Computed values

We ran r2SCAN molecular dynamics on one impact of a neutral 50 eV Ar atom on bare W(110) (incident at 30° from the normal, on a line that passes 0.55 Å from W at the top and 0.63 Å from W 2.1 Å below the top, slab at 0 K, depths below the host's highest atom, negative above it) (remark: one trajectory, not a mean) and found that its lattice kinetic energy of the slab at time 111.5 fs is 6.49 eV and its lattice kinetic energy of the slab at time 363.5 fs is 4.80 eV.
We ran r2SCAN molecular dynamics on one impact of a neutral 75 eV Ar atom on rearranged form of bare β-Si3N4(0001) (incident along the normal, aimed at a point 0.1 Å from the highest Si atom, on a line that passes 0.10 Å from Si 0.6 Å below the top and 1.66 Å from N at the top, slab at 0 K, depths below the host's highest atom, negative above it) (remark: one trajectory, not a mean) and found that its lattice kinetic energy of the slab at time 0.7 fs is 0.00 eV, its lattice kinetic energy of the slab at time 4.1 fs is 0.00 eV, its lattice kinetic energy of the slab at time 7.5 fs is 0.00 eV, its lattice kinetic energy of the slab at time 11 fs is 0.10 eV, its lattice kinetic energy of the slab at time 14.7 fs is 5.22 eV and its lattice kinetic energy of the slab at time 15.7 fs is 13.20 eV.